orthorhombic AlGaP2S8 (#16)
functional: r2SCAN+rVV10
distance to the next valence band: 0.60 eV

trigonal PdCs2PoO6 (#164)
functional: DFT (r2SCAN)
distance to the next valence band: 0.00 eV

orthorhombic GaNa2F5 (#63)
functional: DFT (r2SCAN)
distance to the next valence band: 0.00 eV

tetragonal HfTl2I5Cl (#107)
functional: r2SCAN+rVV10
distance to the next valence band: 0.00 eV